DFT results

According to HSE06+D3(BJ), SnTaS3Se (P3m1) has a density of states within about 0.4 eV of the Fermi level of 0.212 states/eV per atom.
At the PBEsol level, CrNb4N5 (I4/m) shows a calculated band gap of 0.00 eV.
At the PET-OMat-S (machine-learned potential) level, W-site vanadium (next to 6 S) in W3NbS6Se2 (Imm2) (1 out of 6) (remark: doubtful: it includes the strain energy of another functional's geometry) shows a substitution energy of 0.10 eV.
According to r²SCAN, a (11-20) slab of HgCd2MgTe4 (thickness ~9 Å, Se replacing the outermost Te atoms) has a calculated band gap of 1.49 eV.
At the TASK level, Ga-site Al in Ga2ZnMgSr (I-4m2) (10% Al doping) shows a density of states within about 0.4 eV of the Fermi level of 0.364 states/eV per atom.
At the MACE-MPA-0 (machine-learned potential) level, Cu-site vanadium in beta-CuCNS (P63mc) (1 out of 8) shows a substitution energy of 0.45 eV.
According to optB86b-vdW, Co-site Ir in Heusler GaCo2V (25% Ir doping) has a density of states within about 0.4 eV of the Fermi level of 0.760 states/eV per atom, a spin polarisation near the Fermi level of 48.15 %, a net spin moment of the cell of 4.046 μB and a largest spin moment on one atom of 1.155 μB.
At the vdW-DF2 level, the (0001) surface plane of Co2Fe7 (P-3m1) (slab thickness = 7.3 Å) shows a work function of 3.65 eV.